{"compound": "initially adsorbate-free Ru(10-10) slab with O added at an areal density of 17.4 nm⁻²", "system": "recoil ejection of O from the surface, kick along the outward normal to the O atom, which has 2 O-Ru bonds to the surface and is outermost, 0.92 nm² cell at 0 K", "method": "r²SCAN molecular dynamics", "remark": "this method missed its lab check on differences between elements' cohesive energies", "threshold recoil energy [eV]": 6.57, "threshold recoil energy normalized to the frozen-atom removal energy": 1.10}
{"compound": "free-standing HfO2 slab (parent phase: polar orthorhombic Pca21, orientation: (001), cation layers: 3)", "system": "polar axis c, with 2 H2O taken up on each face and 1 × (H⁺ taken off on the positive face and H⁺ added on the negative face) per 26 Å² cell", "method": "LDA on r²SCAN+rVV10 geometries", "remark": "not checked against measurements; the bare film is only metastable", "cumulative H2O adsorption energy per cell on the initially bare film (negative if energetically favoured) [eV]": -10.373}
{"compound": "electron-attachment-induced fragmentation of vapor-phase BCl2(NC4H8) into BCl(NC4H8)⁻ and neutral Cl", "system": "ligand: pyrrolidino", "method": "r²SCAN-D4//ωB97X-D3(BJ)", "remark": "not checked against measurements", "reaction threshold energy from thermochemistry at 0 K [eV]": 4.73}
{"compound": "aluminum arsenide (AlAs)", "system": "diffusion of the Ti_Al-v_Al complex, path: the lowest for long-range travel, charge -2", "method": "r²SCAN", "remark": "not checked against measurements", "migration barrier at a hydrostatic volumetric strain of -1.5% [eV]": 1.660, "migration barrier at a hydrostatic volumetric strain of +1.5% [eV]": 1.708, "E_m at -2% biaxial (001) in-plane strain, most favourable orientation [eV]": 1.505, "E_m under [110] uniaxial stress at -1% strain (most favourable orientation) [eV]": 1.636, "E_m under [110] uniaxial stress at +1% strain (most favourable orientation) [eV]": 1.670}
{"compound": "diffusion of the pair of substitutional Mg and a vacancy on Si sites along the (110) twin boundary in MnP-type NiSi", "method": "GGA-PBEsol", "remark": "not checked against measurements", "diffusion barrier along [001] [eV]": 1.97, "diffusion barrier along [1-10] [eV]": 1.97, "excess migration barrier over bulk for the easiest direction [eV]": 0.57, "migration barrier in the easiest direction minus the bulk's, plus the segregation energy [eV]": -0.67}
{"compound": "h-BN", "space_group": "P63/mmc", "system": "Mg on B's site next to N on B's site, at the measured lattice, charge 0, spin 1/2, about C1 symmetry, nucleus: Mg with 4 N at 1.88 to 2.20 Å, part of the defect, 2.83 Å from the atom with the most spin", "method": "PBEsol on HSE06 geometries", "²⁵Mg quadrupolar coupling constant C_Q [MHz]": 8.58, "net spin within the atom's Voronoi cell [electrons]": 0.013}
{"compound": "amorphous In-Ga oxide (In:Ga = 1:5)", "system": "O atom (bonded to 1 In and 2 Ga at 1.85 to 2.19 Å), defect-free, quenched sample 5", "method": "r²SCAN with semicore states", "remark": "such values missed their lab check; a learned potential made the glass", "C_Q (e²qQ/h) of ¹⁷O [MHz]": 5.80}
{"compound": "non-crystalline In–Ga–Zn oxide with [In]:[Ga]:[Zn] = 10:1:1", "system": "O atom (neighbours In at 2.11 Å (which has 4 O), In at 2.16 Å (5 O), In at 2.30 Å (5 O), In at 2.42 Å (6 O)), defect-free, quenched sample 6, 1 eV broadening, energy scale calibrated to ZnO's measured peak", "method": "r²SCAN with half a core hole", "remark": "not checked against measurements; a learned potential made the glass", "maximum cross-section σ_max of the 1st of 2 O K-edge absorption peaks [Mb]": 1.03, "σ_peak (O K-edge, 2nd of 2 peaks) [Mb]": 0.95}